Computed values

With B2GP-PLYP-D3(BJ)//ωB97X-D3(BJ), we obtain for the dissociation of CHBr into CH and Br in the gas phase (remark: not checked against measurements; a ground state's spin is unsure) a bond dissociation energy (BDE) at 0 K of 3.24 eV. Calculations on the gas-phase dissociation AlBr3(thf) → AlBr3 + THF (thf: tetrahydrofuran) with ωB97M-V//ωB97X-D3(BJ) (remark: not checked against measurements) yield a bond dissociation energy (BDE) at 0 K of 1.58 eV. With PBE0-D3(BJ)//ωB97X-D3(BJ), we obtain for the reaction Co(CO)$_2$(NO)(NH$_3$)(g) → Co(CO)$_2$(NO)(g) + NH$_3$(g) (remark: not checked against measurements) a bond dissociation energy (BDE) at 0 K of 0.97 eV. Calculations on the dissociation of RuBr$_2$(CO)$_2$ into RuBr(CO)$_2$ and Br in the gas phase with CCSD(T)//ωB97X-D3(BJ) (remark: not checked against measurements) yield a bond dissociation energy (BDE) at 0 K of 2.45 eV. Calculations on the gas-phase dissociation Zr(MeCp)2 → Zr(MeCp) + MeCp with PBE0-D3(BJ)//ωB97X-D3(BJ) (remark: not checked against measurements; a ground state's spin is unsure) yield a bond dissociation energy (BDE) at 0 K of 4.65 eV. Calculations on the dissociation of CuCl(OH$_2$) into Cu(OH$_2$) and Cl in the gas phase with B2GP-PLYP-D3(BJ)//ωB97X-D3(BJ) (remark: not checked against measurements) yield a bond dissociation energy (BDE) at 0 K of 4.71 eV. With B2GP-PLYP-D3(BJ)//ωB97X-D3(BJ), we obtain for the unimolecular gas-phase decomposition of Mo(CO)5 to Mo(CO)4 + CO (remark: not checked against measurements) a bond dissociation energy (BDE) at 0 K of 1.67 eV. With r2SCAN-D4//ωB97X-D3(BJ), we obtain for the gas-phase dissociation CuCp(CNMe) → CuCp + CNMe (CNMe: methyl isocyanide) (remark: not checked against measurements) a bond dissociation energy (BDE) at 0 K of 2.71 eV. With ωB97M-V//ωB97X-D3(BJ), we obtain for the gas-phase dissociation Ge(CH2SiMe3)Cl3 → Ge(CH2SiMe3)Cl2 + Cl (remark: not checked against measurements) a bond dissociation energy (BDE) at 0 K of 3.99 eV. With PBE0-D3(BJ)//ωB97X-D3(BJ), we obtain for the gas-phase dissociation LuMe2 → LuMe + CH3 (remark: not checked against measurements) a bond dissociation energy (BDE) at 0 K of 2.19 eV.